Simulation summary

r2SCAN predicts that B2 RuAl (Pm-3m) has a net magnetic moment of 0.00 μB per atom.

In the lab, Gd2Ti2O7 (Fd-3m) shows a density of 6660 kg/m³. r2SCAN predicts that Gd₂Ti₂O₇ pyrochlore has a density of 6.58 g/cm³, an energy above competing phases of -7 meV/atom and a cohesive energy of 6.98 eV/atom.

r2SCAN gives MgHf₃N₄ (Pm3̄m, no. 221) a volume of 11.3 Å³ per atom.

HSE06 gives LiGaGeO₄ (P4₁22, no. 91) an assured density-of-states mass of the electrons in HSE06 of 0.34 mₑ and a least vertical distance from the electrons' band to the next, near its edge, in HSE06, up to 5 eV of 2.18 eV.

HSE06 predicts that Mg₃CdS₄ (Pm3̄m, no. 221) has a net magnetic moment of 0.00 μB per atom.

r²SCAN+rVV10 predicts that WMoSe₂S₂ (P6̄m2, no. 187) has a formation energy of -0.82 eV per atom.

r2SCAN gives α-LiSiON a bulk modulus of 112 GPa.

r2SCAN predicts that La₃Mg (P4/mmm, no. 123) has a volume of 34.3 Å³ per atom.

r²SCAN+rVV10 gives Ge₂SbTe₂(112̄0) surface (R3m, no. 160) a surface energy of 0.54 J/m².

r2SCAN predicts that Ti₄ZnSi₂B₄ (Cmmm, no. 65) has a shear modulus of 133 GPa and a Young's modulus of 318 GPa.

r2SCAN gives PbCd₂TiO₆(011̄2) surface (R3, no. 146) a surface energy of 1.00 J/m².

PBEsol predicts that Cu₃Pt₆SiB₃S₁₄ (P222₁, no. 17) has a bulk modulus of 118 GPa.

Boltzmann equation in r²SCAN+rVV10 predicts that Mg₂Cd₂Te₃Se (C2, no. 5) has a share of the lattice thermal conductivity that is tunnelling between modes at 300 K by the Boltzmann equation in r2SCAN of 1.50 %, a ratio of the best direction's lattice thermal conductivity to the worst's at 300 K by the Boltzmann equation in r2SCAN of 1.10, a lattice thermal conductivity in its worst direction at 300 K by the Boltzmann equation in r2SCAN of 3.78 W/(m K), a mean width of the phonons, as a share of their frequency, at 300 K by the Boltzmann equation in r2SCAN of 1.50 % and a mean lattice thermal conductivity at 300 K by the Boltzmann equation in r2SCAN of 4.02 W/(m K).

Experiment gives MnNiSb (F-43m) an ordered moment of 3.85 μB (half-Heusler, for Mn, spin moment only, XMCD sum rules) and a saturation magnetisation of 0.842 T (C1_b half-Heusler). r2SCAN gives half-Heusler MnNiSb (F4̄3m, no. 216) a largest atomic moment of 3.88 μB, a magnetisation of 0.93 T, a size of the spin polarisation at Fermi level of 56 % and a lead of parallel spins over the best other order of 162 meV per magnetic atom.

HSE06+D3 predicts that Na₂Li₂BaBi₂ (R3̄m, no. 166) has a calculated least direct gap of 1.14 eV, a density of 5.39 g/cm³ and an energy above competing phases of 30 meV/atom.

r²SCAN+U, an upper bound gives Na₂TiMoO₆ (R3, no. 146) a depth of the polar well of 13.7 meV per atom and a barrier to reversing the polarisation of 13.7 meV per atom.

Boltzmann equation in r²SCAN+U gives Rb₂NpO₄ (I4/mmm, no. 139) (temperature: 300) a mean width of the phonons, as a share of their frequency, in r2SCAN+U at 300 K of 2.6 % and a share of the lattice thermal conductivity that is tunnelling between modes at 300 K by the Boltzmann equation in r2SCAN+U of 4.00 %.

r2SCAN gives In₄S₃ (C2/m, no. 12) a bulk modulus of 25 GPa.

r²SCAN+rVV10 predicts that Cs₂W₃Mo₃Te₃Se₃ (P6̄, no. 174) has a bulk modulus of 33 GPa.

r2SCAN gives Ni₃Sc₁₂N₁₂H₂ (Immm, no. 71) a volume of 10.7 Å³ per atom.

HSE06 gives RaTe (Fm-3m) a complexity factor of the holes in HSE06 of 2.4, a hole mass in HSE06, in the lightest direction of 0.59 mₑ, a hole mass in HSE06, in the heaviest direction of 0.59 mₑ, a least vertical distance from the holes' band to the next, near its edge, in HSE06 of 0.00 eV, an assured complexity factor of the holes in HSE06 of 2.4 and an assured density-of-states mass of the holes in HSE06 of 1.06 mₑ.

r2SCAN gives Pd₄Cu₅ (I4/mmm, no. 139) a formation energy of -0.08 eV per atom.

r2SCAN gives Nd₇ThB₄₈ (I4/mmm, no. 139) a volume of 10.0 Å³ per atom.

r2SCAN gives Ca₁₃Zr₂Ir₂ (I4/mmm, no. 139) a formation energy of -0.22 eV per atom.

HSE06 gives CaPb₂SnTe₄ (R3̄m, no. 166) a calculated band gap of 1.14 eV.

r²SCAN+rVV10 predicts that KBiCl4 (P-1) has a formation energy of -1.61 eV per atom.

HSE06 gives Ti₄WO₁₁ (C2, no. 5) a calculated band gap of 3.67 eV.

r2SCAN predicts that the (011) surface of ScSbO4 (P21/c) has an ionization potential of 7.77 eV.

HSE06 gives Ca₃Lu₂Ta₂Mo₃O₂₀ (C2/c, no. 15) a volume of 12.7 Å³ per atom.

r²SCAN+rVV10 gives GeSiB₂₃As₂₃ (Cm, no. 8) a net magnetic moment of 0.00 μB per atom.

r2SCAN predicts that WMnB₂ (Amm2, no. 38) has a bulk modulus of 277 GPa.

G0W0 with spin-orbit coupling gives Ca₂OBr₂ (P2₁/c, no. 14) a calculated band gap of 6.32 eV.